First-principles data

At the r2SCAN+D4 level, Hg-site Sb in CdHgMg2Se4 [P1] (substituted fraction x = 1/4) shows a net spin magnetization integrated over the cell of 1 μB and a maximum atom-resolved spin moment of 0.376 μB.
At the r2SCAN+rVV10 level, Sb substituting for Zn (site 2 of 3) in 6H-ZnS [P63mc] (1 in 18) shows a net spin magnetization integrated over the cell of 1 μB and a maximum atom-resolved spin moment of 0.347 μB.
At the DFT (r2SCAN) level, Ge substituting for P in SrTiP2O8 [C2/c] (1 in 8) shows a net spin magnetization integrated over the cell of 1 μB and a maximum atom-resolved spin moment of 0.662 μB.
According to r2SCAN+D3(BJ)-ATM, Ge substituting for P (site 4 of 5) in In4Al2NP5 [Pm] (1 in 10) (remark: doubtful: the moment doesn't fit the electron count, so bands are partly filled on this k-mesh) has a net spin magnetization integrated over the cell of 0.639 μB and a maximum atom-resolved spin moment of 0.148 μB.
According to hybrid DFT (HSE06), neutral antisite Rb on the K sublattice in F6KNiRb2 [Fm-3m] (40 atoms/cell) has a net spin magnetization integrated over the cell of 4 μB and a maximum atom-resolved spin moment of 0.868 μB.
At the MVS level, Cl-site S in Cl2CrF [Immm] (substituted fraction x = 1/16) shows a net spin magnetization integrated over the cell of 1.002 μB and a maximum atom-resolved spin moment of 2.915 μB.
According to optB88-vdW, Ge-site Cr (site 1 of 2) in Ge2N8Si3Sn [Pm] (substituted fraction x = 1/4) has a net spin magnetization integrated over the cell of 2 μB and a maximum atom-resolved spin moment of 1.776 μB.
According to r2SCAN+rVV10, Si-site Fe in HP3-S2Si (substituted fraction x = 1/8) has a net spin magnetization integrated over the cell of 4 μB and a maximum atom-resolved spin moment of 3.168 μB.
According to DFT (LDA), Sb substituting for Mg (site 2 of 3) in Mg3CdZn4S8 [Cm] (1 in 6) (remark: doubtful) has a net spin magnetization integrated over the cell of 0.106 μB and a maximum atom-resolved spin moment of 0.056 μB.
At the DFT (LDA) level, I substituting for Te in Al2Se2Te [I41md] (1 in 8) shows a net spin magnetization integrated over the cell of 0.999 μB and a maximum atom-resolved spin moment of 0.315 μB.
According to PBEsol+U, Fe-site Cd in FeLa2LiO6 [R-3] (substituted fraction x = 1/4) (remark: not the ground state) has a net spin magnetization integrated over the cell of 10 μB and a maximum atom-resolved spin moment of 3.021 μB.
According to HSE12, a neutral S vacancy (site 2 of 3) in Mo2V2S3Te5 [P3m1] (36-atom cell) has a net spin magnetization integrated over the cell of 8.045 μB and a maximum atom-resolved spin moment of 1.926 μB.
According to AK13, neutral interstitial N in AlGa6N7 [Cm] (28 atoms/cell) has a net spin magnetization integrated over the cell of 1 μB and a maximum atom-resolved spin moment of 0.489 μB.
According to EV93, O-site S (site 3 of 4) in O4TiV [P-1] (substituted fraction x = 1/24) has a net spin magnetization integrated over the cell of 5.989 μB and a maximum atom-resolved spin moment of 0.973 μB.
At the SCAN level, a neutral P vacancy (site 2 of 4) in Al4AsP3 [Amm2] (32 atoms/cell) (remark: doubtful) shows a net spin magnetization integrated over the cell of 0.334 μB and a maximum atom-resolved spin moment of 0.036 μB.
According to DFT (r2SCAN), Br substituting for S (site 2 of 2) in GdPS [Pnma] (1 in 16) (remark: doubtful) has a net spin magnetization integrated over the cell of 112.1 μB and a maximum atom-resolved spin moment of 7.029 μB.
At the DD-r2SCANH level, Se-site As in antifluorite Na2Se (substituted fraction x = 1/8) shows a net spin magnetization integrated over the cell of 1 μB and a maximum atom-resolved spin moment of 0.355 μB.
According to DFT (r2SCAN), Ge-site Pd in alpha-quartz GeO2 (substituted fraction x = 1/9) has a net spin magnetization integrated over the cell of 2 μB and a maximum atom-resolved spin moment of 0.794 μB.
According to r2SCAN+rVV10, a neutral Al vacancy (site 1 of 3) in Al3Ga3InN7 [R3m] (42 atoms/cell) (remark: doubtful: the moment doesn't fit the electron count, so bands are partly filled on this k-mesh) has a net spin magnetization integrated over the cell of 2.843 μB and a maximum atom-resolved spin moment of 0.609 μB.
According to DFT (r2SCAN), Cu-site Ti in BCuS2 [I-42d] (25% Ti doping) has a net spin magnetization integrated over the cell of 2.932 μB and a maximum atom-resolved spin moment of 1.622 μB.
At the DFT (PBEsol) level, P substituting for S (site 1 of 4) in Li2CoGeS4 [Pc] (1 in 16) (remark: doubtful: the cell isn't fully relaxed) shows a net spin magnetization integrated over the cell of 11.06 μB and a maximum atom-resolved spin moment of 2.098 μB.
According to r2SCAN+D3(BJ), Rb-site Ba in Br6Rb2Zr [I4/m] (substituted fraction x = 1/8) has a net spin magnetization integrated over the cell of 1 μB and a maximum atom-resolved spin moment of 0.179 μB.
At the optB88-vdW level, Si-site Sb (site 2 of 2) in C2HfSi [P63mc] (substituted fraction x = 1/12) (remark: doubtful) shows a net spin magnetization integrated over the cell of 0.122 μB and a maximum atom-resolved spin moment of 0.015 μB.
At the EV93 level, a neutral Mg vacancy in MgO4SiZn [Pmc21] (28 atoms/cell) shows a net spin magnetization integrated over the cell of 1.916 μB and a maximum atom-resolved spin moment of 0.209 μB.